Simulation summary

Crystal	Symmetry	Theory	Formation energy from the elements [eV per atom]
Hg2SiF5	P21/m, monoclinic	r²SCAN+rVV10	-2.46
MgTiN2	R-3m	r²SCAN+rVV10	-1.63
Hf7Ba2O16	R-3, rhombohedral	PBE0	-3.54
Ba2ScSbO6	Fm-3m	r²SCAN	-2.95
Ti3Tm5N8	R-3m, rhombohedral	r²SCAN	-1.96
MgSm6Ge2S14	P3, trigonal	r²SCAN	-1.85
CdRu3Nb2	P-3m1, trigonal	r²SCAN	-0.25
Aurivillius-phase Nb2Bi2BaO9	-	HSE06	-2.27
MgZnGa2	P4/mmm	r²SCAN	-0.04
HfLa3Sb5	P63/mcm, hexagonal	r²SCAN	-1.20
Sr3P14	P21/c	r²SCAN	-0.57
Ni3ZnMgO8	R3m, rhombohedral	r²SCAN+U	-1.17